DFT results

ordered In$_{0.5}$Al$_{0.5}$P (I$\bar{4}$2d, tetragonal), +3% (001) biaxial strain / PET-OMat-S (machine-learned potential) / E(ε) − E(0): 13.13 meV atom⁻¹ / direction-averaged in-plane stress σ$_{ip}$ (positive for tension): 2.926 GPa
LaH$_{2}$I (R$\bar{3}$m, rhombohedral), sheared by +4.5% between the [11$\bar{2}$0] and [1$\bar{1}$00] axes / r2SCAN+D3(BJ) / E(ε) − E(0): 4.895 meV atom⁻¹ / τ: 1.678 GPa
orthorhombic ZrMo$_{2}$O$_{8}$, uniaxially strained by +2% along [010], zero transverse strain / r²SCAN / E(ε) − E(0): 1.274 meV atom⁻¹ / uniaxial stress (tension positive): 1.020 GPa
MgSiO3 (Ibam), +1.12% shear strain between [001] and [010] / PET-OMat-S (machine-learned potential) / E(ε) − E(0): 0.304 meV atom⁻¹ / τ: 0.582 GPa